Simulation summary

r²SCAN run on Zr/BAs (110) contact finished: specific interfacial energy = -1.27 J/m2
r²SCAN run on LaCu₂/InAs (100) contact finished: specific interfacial energy = -1.17 J/m2
r²SCAN run on TaMoN/BeTe (001) contact finished: specific interfacial energy = 0.24 J/m2
r²SCAN run on ScNi₂Ga/InP (110) contact finished: specific interfacial energy = -0.51 J/m2